Within B3LYP-D4/C-PCM, the second transition state in the aqueous cleavage of the Si-O bond of Si(CH2SiH3)(OH)2-OSiH3 (a cluster model of a low-k film or a silane's monolayer) by HF with H3O⁺ (3 further explicit waters, etchant at 1 mol/L, its parts already together, associative path; at this point: H transfer) is found to have a Si-O distance (bond to the leaving group) of 1.652 Å and a magnitude of the imaginary frequency of 392 cm-1. 2H-WSe₂ (P63/mmc) substitutionally doped with niobium to 6.7×10²⁰ cm⁻³ (4.17% of the tungsten sites) (bulk layered crystal, periodic array of neutral dopants, at the undoped r2SCAN+rVV10 lattice, no spin-orbit coupling) was studied in LAK on r2SCAN+rVV10 geometries (remark: the same calculation in HSE06 missed its lab check; the sampled k-points may miss some valleys), where its optical effective mass (undoped host with as many holes in jellium) equals 0.830 m_e and its unscreened plasma energy (undoped host with as many holes in jellium) equals 1.06 eV. A Ga atom (with a share of the trapped electrons; neighbours O at 1.90, 1.90 and 1.96 Å; H at 1.86 Å; nearest metal Ga at 2.43 Å; 1.58 Å from the defect) at an O vacancy holding one H (charge -1; as H on metal; the missing O was bonded to 3 Ga; nearest metals Ga at 1.6 Å, Ga at 1.8 Å, Ga at 2.1 Å, Ga at 3.4 Å and Ga at 3.4 Å) in amorphous Ga-Zn mixed oxide with a molar Ga-to-Zn ratio of 5:1 was studied in r²SCAN (remark: such values missed their lab check; a learned potential made the glass; metals trap two of the electrons, and in HSE06 such forms are almost never as stable as charge +1), where its quadrupole coupling C_Q of ⁷¹Ga equals -20.1 MHz and its field-gradient asymmetry η equals 0.15. Within r2SCAN+rVV10, a C atom (in C5HF6O2; bonded to 3 F and C; C-F 1.33 to 1.35 Å, C-C 1.56 Å) of reacted hexafluoroacetylacetone (enol) (split into C5HF6O2 (on Ga and O) and H (on O)) on bare β-Ga2O3(010) (coverage 0.73 per nm²) (remark: the surface is metastable, as it has a lower form; other products may be lower) is found to have a height above the adsorbate-free surface's top heavy atom of 2.5 Å. Within HSE06-D3(BJ)//r2SCAN+rVV10, the reaction Cl* + H* → HCl(g) (recombinative desorption) at neighbouring atoms of two dimers in one row (Si-Cl and Si-H) on Si(001)-2×1 with H background coverage around the reaction site and one Sb surface atom at the nearest like site not bonded to that site (no H on Sb, 2.36 nm² cell) (remark: not checked against measurements) is found to have a reaction energy (to the separated products) of 3.16 eV, a reaction energy (to the adsorbed products, before desorption) of 2.93 eV and a desorption energy of the gaseous product of 0.23 eV. Within CCSD(T)//ωB97X-D3(BJ), gaseous GeH(OH)3 (name: trihydroxygermane) (remark: not checked against measurements) is found to have a vertical ionization energy of 11.82 eV and an adiabatic ionization energy of 10.91 eV. Within r2SCAN+rVV10, 4-methylamino-3-penten-2-one adsorbed on α-cristobalite SiO2(101) with 4.9 single silanols per nm² (coverage 0.61 per nm², intact) is found to have a net Bader charge on the adsorbate of 0.09 e and a vacuum level shift on adsorption of -0.65 eV. Within PBEsol on r2SCAN geometries, one impact of a neutral 8 eV He atom on clean W(100) surface (incident along the normal, on a line that passes 1.81 Å from W at the top and 1.89 Å from W at the top, slab at 0 K, at the moment of the greatest force on the projectile) (remark: not checked against measurements; one trajectory, not a mean) is found to have a potential energy (relative to the slab at rest and the projectile far away) of 6.98 eV. the gas-phase reaction AlH(CH3)2 → AlH(CH2) + CH4 was studied in ωB97M(2)//PBE0-D3(BJ) (remark: the same calculation in ωB97M-V missed its lab check on main-group barriers), where its activation enthalpy at 298 K (one step) equals 328.0 kJ/mol. Within transition-state theory on r2SCAN+rVV10, one He atom in borophosphosilicate glass with three B and two P to 14 Si (modelled as Si28B6P4O75) (at one cell's bottleneck, in a ring of 5 Si, 3 B, 1 P and 9 O atoms, centred 1.91 Å from the nearest atom of the undisturbed glass, closest contact He to B 2.22 Å) (remark: not checked against measurements; the glass is a bond-switching model; uncertain by an order of magnitude or more; a real film may be far more permeable) is found to have a log10 of the permeability in mol/(m s Pa) (that cell's, dilute gas, 25 °C) of -19.2, a log10 of the permeability in mol/(m s Pa) (that cell's, dilute gas, 200 °C) of -17.0, a log10 of the permeability in mol/(m s Pa) (that cell's, dilute gas, 400 °C) of -15.8 and a log10 of the permeability in mol/(m s Pa) (that cell's, dilute gas, 900 °C) of -14.6. Within rev-vdW-DF2, solid Ge2H6S (SMILES [GeH3][S][GeH3]) (molecular crystal, space group Pbcn, 8 formula units per primitive cell, hypothetical packing copied from the Si analogue) (remark: this method missed its lab check on differences between like compounds; this functional's sublimation energies depend on the pseudopotentials) is found to have a static sublimation energy (no vibrations) of 57.5 kJ/mol, a sublimation enthalpy at 298 K of 52.3 kJ/mol, an energy to separate the crystal into unrelaxed molecules of 59.7 kJ/mol and an energy change of a free molecule on relaxing from its shape in the crystal of -2.2 kJ/mol. An O atom (bonded to 1 In, 1 Ga and 1 Zn; 2.99 Å from the defect) at an O vacancy holding one H (charge +1; as H on metal; the missing O was bonded to 2 In and 1 Ga; nearest metals Ga at 1.8 Å, In at 2.0 Å, In at 2.4 Å, Zn at 3.2 Å and Zn at 3.3 Å) in InGaZnO₄ quenched into the amorphous state at 3 K ps⁻¹ was studied in r²SCAN (remark: not checked against measurements; a learned potential made the glass; without the cell's charged background, about 0.2 eV higher per unit of positive charge; with the core hole its sign may differ), where its initial-state O 1s binding-energy shift (relative to its element's mean in the defect-free film) equals 0.56 eV and its initial-state O 1s binding-energy shift (relative to the same atom without the defect) equals 0.18 eV. gaseous SnH2(NH2) (name: amidodihydridotin) was studied in ωB97X-D3(BJ), where its Sn-H distance (center to ligand) equals 1.721 Å, its Sn-N distance equals 2.030 Å, its H-Sn-H angle equals 110 degrees and its H-Sn-N angle equals 104 degrees. A freestanding [111]-oriented nanowire, 2.11 nm in diameter, of Mo in Im3̄m, cubic (61 atoms per repeat) was studied in r²SCAN (remark: not checked against measurements), where its excess energy over the bulk crystal (0 K) equals 0.590 eV/atom and its excess energy per nominal surface area (0 K) equals 3.18 J/m². Within transition-state theory on rev-vdW-DF2//r2SCAN+rVV10, H2 adsorbed on Si(100)-(2×1), with one H on each dimer atom, carrying the product of Si-H* + RuCpEt(CO)2 → Si-RuEt(CO)2* + CpH (1.18 nm² cell) (remark: not checked against measurements; includes a rearrangement of the surface) is found to have a Arrhenius activation energy of molecular desorption (250 °C) of 0.63 eV, a log10 of the rate constant of molecular desorption in s⁻¹ (150 °C) of 7.9, a log10 of the rate constant of molecular desorption in s⁻¹ (250 °C) of 9.3, a log10 of the rate constant of molecular desorption in s⁻¹ (350 °C) of 10.3 and a log10 of the rate constant of molecular desorption in s⁻¹ (450 °C) of 11.0. the aqueous half-reaction [SnF2(OH)4]²⁻ + 2 H⁺ + 2 e⁻ ⇌ [SnF2(OH)2]²⁻ + 2 H2O was studied in r2SCAN-D4/SMD//B3LYP-D4 with no outer waters (remark: the same calculation in ωB97M-V/SMD missed its lab check; the method's mean absolute error on like measurements is 0.26 V), where its standard reduction potential vs SHE equals -0.18 V.